Computed values

formula  symmetry  case  theory  remark  ΔE_f [eV]
Sc4BiTe2Se  P2/m  neutral B_i defect, 32-atom host supercell, chemical potentials taken from the elemental phases  r2SCAN  -  2.27
HfWCr4  F-43m  neutral W vacancy, 24-atom cell, from the pure elements  r2SCAN  -  4.55
Zr2GaN  R3m  neutral v_Zr defect (site 1 of 2), 28-atom host supercell, chemical potentials taken from the elemental phases  PET-OMat-S (machine-learned potential)  -  3.21
Pt2CuIn  I4/mmm  neutral v_Cu defect, 32-atom host supercell, chemical potentials taken from the elemental phases  SevenNet-l3i5 (machine-learned potential)  -  0.50
W4STe7  Pm  neutral W_i defect, 24-atom host supercell, chemical potentials taken from the elemental phases  rVV10  -  3.54
FeGe3  P-1  neutral v_Ge defect (site 3 of 3), 32-atom cell, Fe-rich growth conditions  r2SCAN  -  1.46
CdZn3Se2Te2  R3m  neutral Te-on-Cd antisite, 32-atom cell, from the pure elements  optB86b-vdW  doubtful: it includes the strain energy of another functional's geometry  2.54
Hf6BGe2  P31m  neutral Hf vacancy (11-fold site), 27-atom cell, from the pure elements  HSE06  doubtful: it includes the strain energy of another functional's geometry  3.98
Rh3Pt5  I4/mmm  neutral v_Rh defect (next to 10 Pt and 2 Rh), 32-atom cell, Rh-rich growth conditions  HSE06  doubtful: it includes the strain energy of another functional's geometry  0.95
InAlPAs  I212121  neutral F_i defect, 32-atom host supercell, chemical potentials taken from the elemental phases  vdW-DF2  doubtful: it includes the strain energy of another functional's geometry  -2.11
KPbP  P63mc  neutral P-on-Pb antisite, 24-atom cell, from the pure elements  r2SCAN  -  1.01
Y2IrGa  P4/mmm  neutral N interstitial, 32-atom cell, from the pure elements  PBEsol  -  -1.94